compound  space group  system  functional  nearest-neighbour distance dNN of Ca (neighbour: O), charge -2 [Å]  off-centre displacement of the Ca atom at charge -2 [Å]
monoclinic HfO2  P21/c  Ca on Hf's site  DD-RSH-CAM  2.19  0.05